Computed values

According to r²SCAN, intermetallic La3Pt2Cu in Cmcm, No. 63 (element: Pt) has a mean screening shift of Pt 4f7/2 of 0.70 eV.